DFT results

Task: estimate the RPBE ΔSCF on r2SCAN+rVV10 geometries result for a surface Ni atom (bonded to 6 Al and 4 Ni, and to Ga of the adsorbate; 0.2 Å below the adsorbate-free surface's top heavy atom; one of 2 alike) beside reacted GaMe3 (split into C2H6Ga (on Ni) and CH3 (on Al and Ni)) on bare NiAl(110) (coverage 1.08 per nm²) (remark: its lab check passed, but had no case like this; other products may be lower).
Answer: BE(Ni 2p3/2) relative to the Fermi edge with single-line experimental calibration 852.83 eV and Ni 2p3/2 binding energy shift relative to the substrate peak -0.05 eV

Q: What does PBEsol ΔSCF on r2SCAN+rVV10 geometries give for a surface Ni atom (bonded to 5 Si, and to Zr of the adsorbate; 1.3 Å below the adsorbate-free surface's top heavy atom) beside intact adsorbed ZrCl4 on bare NiSi (010) substrate (Pnma axes, b < a, c) (θ = 0.89 nm⁻²) (remark: its lab check passed, but had no case like this; the thin slab distorts; the surface is metastable, as it has a lower form; its calibration, in a metal, may not carry over; a bond of the surface opens)?
A: The BE(Ni 2p3/2) relative to the Fermi edge with single-line experimental calibration is 853.21 eV.